Calculations on an In atom (bonded to 6 O; 3.89 Å from the defect) at interstitial H (charge -1; as a hydroxyl; nearest metals Zn at 2.7 Å, In at 2.8 Å, Ga at 2.8 Å, In at 3.0 Å and Zn at 3.1 Å) in a-InGaZnO₄ at a low density of 5.24 g/cm³ with r²SCAN (remark: not checked against measurements; a learned potential made the glass; metals trap two of the electrons, and in HSE06 such forms are almost never as stable as charge +1; includes a lasting rearrangement of the glass; without the cell's charged background, about 0.2 eV higher per unit of positive charge; with the core hole its sign may differ) yield an initial-state In 1s core-level binding energy shift relative to the In average in the defect-free film of 0.10 eV and an In 1s binding energy shift without final-state effects, relative to the same atom in the absence of the defect of -0.02 eV.